| compound | space group | functional | γ_surf [J/m²] |
|---|---|---|---|
| (01-15) Hf2RuW3 surface | #166 | r²SCAN | 3.03 |